DFT results

* Rb2IBrF2 (Cmcm): rSCAN (remark: doubtful: it includes the strain energy of another functional's geometry) energy of mixing from RbBrF and RbIF in the I4/mmm structure -13.69 meV/atom